Simulation summary

Ni₂H [#60] by r²SCAN → enthalpy of formation 0.04 eV atom⁻¹ [lab value: NiH0.5 (alloy): formation enthalpy = -2.2 kJ/mol (298 K, calorimetry)]
Ac₃Fe₂Sb₆ [#13] by r²SCAN → enthalpy of formation -0.77 eV atom⁻¹
Au₅Zn [#12] by r²SCAN → enthalpy of formation -0.08 eV atom⁻¹
Cd₃B₂S₆ [#148] by r2SCAN+rVV10 → enthalpy of formation -0.46 eV atom⁻¹
Si₂P₂H₇ [#2] by r²SCAN → enthalpy of formation -0.01 eV atom⁻¹
Cu₂BeSiTe₄ [#82] by HSE → enthalpy of formation -0.29 eV atom⁻¹
CdInAlO₄ [#91] by r²SCAN → enthalpy of formation -2.20 eV atom⁻¹
SrTaO3 [Pnma] by r²SCAN → enthalpy of formation -3.12 eV atom⁻¹
NaTh₂(AsO₄)₃ [#9] by r²SCAN → enthalpy of formation -2.42 eV atom⁻¹
ZrVGe [#129] by r²SCAN → enthalpy of formation -0.76 eV atom⁻¹
Ca₃Al₂Ti₃O₁₂ [#230] by GGA-PBEsol → enthalpy of formation -3.19 eV atom⁻¹
Ac2SiO5 [P21/c] by PBE0 → enthalpy of formation -3.46 eV atom⁻¹
RaBa₃Al₈O₁₆ [#162] by r²SCAN → enthalpy of formation -3.31 eV atom⁻¹
NiCu3Al4 [R-3m] by r²SCAN → enthalpy of formation -0.33 eV atom⁻¹
Ni29Ir2O32 [R-3m] by r2SCAN+U → enthalpy of formation -1.16 eV atom⁻¹
La₄YAu₂Bi [#19] by r2SCAN+rVV10 → enthalpy of formation -0.74 eV atom⁻¹
AlB2-type HfB2 [P6/mmm] by r²SCAN → enthalpy of formation -1.09 eV atom⁻¹ [lab value: formation enthalpy = -80 kcal/mol, or -1.16 eV/atom (298 K)]
CmC2 [Cmcm] by r²SCAN → enthalpy of formation -0.17 eV atom⁻¹
Ca₃SiO₅ [#140] by r²SCAN → enthalpy of formation -3.24 eV atom⁻¹ [lab value: Ca3SiO5 (hatrurite, R3m): formation enthalpy = -2929 kJ/mol (298 K)]
Ca₃Al₂Ge₃O₁₂ garnet by GGA-PBEsol → enthalpy of formation -2.62 eV atom⁻¹
TlIn₃(BO₃)₄ [#167] by r2SCAN+rVV10 → enthalpy of formation -2.19 eV atom⁻¹
Sc2NiSi2 [C2/m] by r²SCAN → enthalpy of formation -0.89 eV atom⁻¹
Y3AlO6 [Cmc21] by HSE → enthalpy of formation -3.58 eV atom⁻¹
Sc2O3 [C2/m] by r2SCAN+rVV10 → enthalpy of formation -3.83 eV atom⁻¹ [lab value: Sc2O3 (Ia-3): formation enthalpy = -1906.7 kJ/mol (298 K)]
RbErS₂ [#166] by r²SCAN → enthalpy of formation -2.16 eV atom⁻¹
BaTi10Ga26O5 [I4/mmm] by r²SCAN → enthalpy of formation -0.87 eV atom⁻¹
Ba₂IrO₄ [#5] by r²SCAN → enthalpy of formation -2.11 eV atom⁻¹
Gd₁₇BiO₂₇ [#143] by r²SCAN → enthalpy of formation -3.52 eV atom⁻¹
NaSr₁₃Ca₂₇AlP₂₈ [#143], spin polarization neglected by LAK → enthalpy of formation -1.28 eV atom⁻¹
Ti₂CuAuSi₂ [#31] by r²SCAN → enthalpy of formation -0.52 eV atom⁻¹
InGaS₂ [#160] by HSE → enthalpy of formation -0.66 eV atom⁻¹
La2AgSb3O11 [Pn-3] by GGA-PBEsol → enthalpy of formation -1.94 eV atom⁻¹